Calculated properties

* initially clean Au(100) after adsorption of 5.9 H atoms per nm², removal of one surface atom as AuH(g), 1.34 nm² cell: r2SCAN+rVV10 (remark: not checked against measurements; an upper bound) removal energy (at the easiest site found, with any ligands taken from the surface) 3.17 eV
* diamond(111), with one H on each top C atom, after replacing 4.6 H per nm² by F, removal of one surface atom as CF2(g), 0.88 nm² cell: rev-vdW-DF2//r2SCAN+rVV10 (remark: not checked against measurements; an upper bound) removal energy (at the easiest site found, with any ligands taken from the surface) 9.29 eV
* pristine p(2×2)-reconstructed Si0.5Ge0.5(100) slab with tilted dimers after O adsorption at 19.6 per nm², removal of one surface atom as Ge(g), 1.23 nm² cell: RPBE//r2SCAN+rVV10 (remark: not checked against measurements; a rebuilt layer, which a real surface needn't reach; an upper bound; one random arrangement of the alloy) removal energy (at the easiest site found, with any ligands taken from the surface) 3.40 eV
* initially clean Ag(100) after adsorption of 18.1 O atoms per nm², removal of one surface atom as Ag(g), 1.33 nm² cell: RPBE//r2SCAN+rVV10 (remark: not checked against measurements; a rebuilt layer, which a real surface needn't reach; an upper bound; the slab may be too thin) removal energy (at the easiest site found, with any ligands taken from the surface) 1.30 eV
* initially clean, siloxane-terminated α-quartz SiO2(0001) surface after adsorption of 2.8 HBr molecules per nm², removal of one surface atom as H2O(g), 1.44 nm² cell: r2SCAN+rVV10 (remark: not checked against measurements; a rebuilt layer, which a real surface needn't reach; an upper bound) removal energy (at the easiest site found, with any ligands taken from the surface) 1.68 eV
* initially bare monoclinic WO3(001), after adsorbing 1.8 HBr per nm², removal of one surface atom as WO2Br2(g), 1.08 nm² cell: RPBE//r2SCAN+rVV10 (remark: not checked against measurements; an upper bound) removal energy (at the easiest site found, with any ligands taken from the surface) 1.17 eV
* restructured a-Si3N4 with NH2 and NH groups after adsorption of 6.9 HF molecules per nm², removal of one surface atom as SiF4(g), 1.16 nm² cell: rev-vdW-DF2//r2SCAN+rVV10 (remark: not checked against measurements; a rebuilt layer, which a real surface needn't reach; an upper bound; one patch of a glass that a learned potential made; the starting surface has a lower form) removal energy (at the easiest site found, with any ligands taken from the surface) 4.79 eV
* initially bare Si(111), with adatoms and rest atoms (2×2), after adsorbing 0.7 HF per nm², removal of one surface atom as SiF(g), 1.53 nm² cell: r2SCAN+rVV10 (remark: not checked against measurements; a rebuilt layer, which a real surface needn't reach; an upper bound) removal energy (at the easiest site found, with any ligands taken from the surface) 6.27 eV
* initially bare Ir(100), after adsorbing 3.4 I per nm², removal of one surface atom as Ir(g), 1.18 nm² cell: r2SCAN+rVV10 (remark: not checked against measurements; an upper bound) removal energy (at the easiest site found, with any ligands taken from the surface) 8.01 eV
* rearranged form of bare C54-TiSi2(001), after adsorbing 23.0 F per nm², removal of one surface atom as Ti(g), 1.57 nm² cell: RPBE//r2SCAN+rVV10 (remark: not checked against measurements; a rebuilt layer, which a real surface needn't reach; an upper bound; r2SCAN+rVV10's magnetism here may be an artefact) removal energy (at the easiest site found, with any ligands taken from the surface) 6.24 eV
* initially bare α-Al2O3(0001) slab carrying 7.3 adsorbed HF per nm², removal of one surface atom as AlF3(g), 1.37 nm² cell: RPBE//r2SCAN+rVV10 (remark: not checked against measurements; a rebuilt layer, which a real surface needn't reach; an upper bound) removal energy (at the easiest site found, with any ligands taken from the surface) 2.59 eV
* Ge(110):H (one H per top Ge atom) after 0.7 nm⁻² of the H is displaced by Br, removal of one surface atom as GeBr(g), 1.36 nm² cell: HSE06//r2SCAN+rVV10 (remark: not checked against measurements; an upper bound) removal energy (at the easiest site found, with any ligands taken from the surface) 4.36 eV